{"formula": "YScIn2N4 (010) surface", "sg": "Cm, monoclinic", "case": "t_film = 6.6 Å", "xc": "r2SCAN", "remark": "doubtful: it includes the strain energy of another functional's geometry", "surface energy γ [J/m2]": 2.1}
{"formula": "TaV4 (110) surface", "sg": "C2/m, monoclinic", "case": "t_film = 12.2 Å", "xc": "PBEsol", "remark": "doubtful: it includes the strain energy of another functional's geometry", "surface energy γ [J/m2]": 2.7}
{"formula": "BaHg (110) surface", "sg": "Pm-3m, cubic", "case": "t_film = 8.7 Å", "xc": "r2SCAN", "remark": "doubtful: it includes the strain energy of another functional's geometry", "surface energy γ [J/m2]": 0.5}
{"formula": "LaSb2", "sg": "Cmce", "case": "(110) surface, 6.6 Å film", "xc": "PBEsol", "surface energy γ [J/m2]": 0.8}
{"formula": "TiNbSi4 (100) surface", "sg": "Pmma, orthorhombic", "case": "t_film = 3.6 Å", "xc": "PET-MAD-S 1.6 (machine-learned potential)", "surface energy γ [J/m2]": 1.7}
{"formula": "ThAl2 (11-20) surface", "sg": "P6/mmm, hexagonal", "case": "t_film = 11.0 Å", "xc": "r2SCAN", "surface energy γ [J/m2]": 1.5}
{"formula": "HfWO4 (100) surface", "sg": "Pmn21, orthorhombic", "case": "t_film = 4.5 Å", "xc": "PBE", "surface energy γ [J/m2]": 1.6}
{"formula": "SrPd2As2 (100) surface", "sg": "I4/mmm, tetragonal", "case": "t_film = 6.5 Å", "xc": "optB88-vdW", "surface energy γ [J/m2]": 0.9}
{"formula": "anosovite-type Ta3N5 (001) surface", "case": "t_film = 5.1 Å", "xc": "PET-OMat-S (machine-learned potential)", "surface energy γ [J/m2]": 1.8}
{"formula": "MgRuN2", "sg": "R3m", "case": "(11-20) surface, 9.8 Å film", "xc": "BLYP", "remark": "doubtful: it includes the strain energy of another functional's geometry", "surface energy γ [J/m2]": 0.4}
{"formula": "InAl2P3 (100) surface", "sg": "Cmc21, orthorhombic", "case": "t_film = 12.0 Å", "xc": "rev-vdW-DF2", "remark": "doubtful: it includes the strain energy of another functional's geometry", "surface energy γ [J/m2]": 1.0}
{"formula": "In2PSb (11-20) surface", "sg": "P3m1, trigonal", "case": "t_film = 4.3 Å", "xc": "LDA", "surface energy γ [J/m2]": 0.5}
{"formula": "zinc-blende AlP (110) surface", "case": "t_film = 7.7 Å", "xc": "MACE-MPA-0 (machine-learned potential)", "surface energy γ [J/m2]": 0.8}
{"formula": "ZnSnAsSb (11-20) surface", "sg": "R3m, rhombohedral", "case": "t_film = 10.6 Å", "xc": "rev-vdW-DF2", "remark": "doubtful: it includes the strain energy of another functional's geometry", "surface energy γ [J/m2]": 0.6}
{"formula": "NiSi2", "sg": "Fm-3m", "case": "(111) surface, 18.9 Å film", "xc": "SevenNet-0 (machine-learned potential)", "surface energy γ [J/m2]": 0.8}
{"formula": "Ag2NiSn (100) surface", "sg": "Pmn21, orthorhombic", "case": "t_film = 6.8 Å", "xc": "r2SCAN", "surface energy γ [J/m2]": 0.9}
{"formula": "Ta2TiC3 (100) surface", "sg": "C2/m, monoclinic", "case": "t_film = 13.2 Å", "xc": "PBEsol", "surface energy γ [J/m2]": 1.9}
{"formula": "Bi2Se3", "sg": "Pnma", "case": "(001) surface, 11.4 Å film", "xc": "LDA", "remark": "doubtful: it includes the strain energy of another functional's geometry", "surface energy γ [J/m2]": 0.4}
{"formula": "Pb2SeTe (11-20) surface", "sg": "R-3m, rhombohedral", "case": "t_film = 4.4 Å", "xc": "LDA", "remark": "doubtful: it includes the strain energy of another functional's geometry", "surface energy γ [J/m2]": 0.4}
{"formula": "alpha-cristobalite SiO2 (100) surface", "sg": "P41212, tetragonal", "case": "t_film = 7.6 Å", "xc": "SevenNet-0+D3(BJ) (machine-learned potential)", "surface energy γ [J/m2]": 0.8, "experiment": "SiO2 (amorphous): mean surface energy 0.259 J/m² (296 K, surface in air, HF solution calorimetry)"}
{"formula": "Mo3CrN4 (11-20) surface", "sg": "P-6m2, hexagonal", "case": "t_film = 4.2 Å", "xc": "PBE", "remark": "doubtful", "surface energy γ [J/m2]": 2.2}
{"formula": "α-quartz GeO2 (0001) surface", "case": "t_film = 9.5 Å", "xc": "rigid-ion Morse (force field)", "surface energy γ [J/m2]": 1.2}
{"formula": "La3Sn (111) surface", "sg": "Pm-3m, cubic", "case": "t_film = 5.8 Å", "xc": "PET-OMat-S (machine-learned potential)", "surface energy γ [J/m2]": 0.6}
{"formula": "baddeleyite-type TiO2 (001) surface", "case": "t_film = 7.4 Å", "xc": "LDA+U", "remark": "doubtful: it includes the strain energy of another functional's geometry", "surface energy γ [J/m2]": 1.6, "experiment": "TiO2 (rutile, P42/mnm): mean surface energy 2.2 J/m² (calorimetry)"}
{"formula": "TaW", "sg": "Cmmm", "case": "(100) surface, 11.3 Å film", "xc": "PBE", "surface energy γ [J/m2]": 3.4}
{"formula": "TaNbC", "sg": "P3m1", "case": "(11-20) surface, 6.2 Å film", "xc": "PBEsol", "surface energy γ [J/m2]": 3.6}
{"formula": "CdMg3O4 (010) surface", "sg": "Cm, monoclinic", "case": "t_film = 8.4 Å", "xc": "PBE", "surface energy γ [J/m2]": 1.1}
{"formula": "ScInN2 (10-10) surface", "sg": "R-3m, rhombohedral", "case": "t_film = 5.6 Å", "xc": "optB86b-vdW", "remark": "doubtful: it includes the strain energy of another functional's geometry", "surface energy γ [J/m2]": 2.7}
{"formula": "FeCoNi (010) surface", "sg": "Imm2, orthorhombic", "case": "t_film = 5.3 Å", "xc": "MEAM (force field)", "surface energy γ [J/m2]": 2.2}
{"formula": "CsCl-type CoSi (110) surface", "sg": "Pm-3m, cubic", "case": "t_film = 11.7 Å", "xc": "PBEsol", "surface energy γ [J/m2]": 1.1}
{"formula": "rutile ZnF2 (110) surface", "case": "t_film = 10.2 Å", "xc": "PBE", "surface energy γ [J/m2]": 0.4}
{"formula": "W3Mo2 (100) surface", "sg": "C2/m, monoclinic", "case": "t_film = 6.5 Å", "xc": "PET-OMat-S (machine-learned potential)", "surface energy γ [J/m2]": 3.5}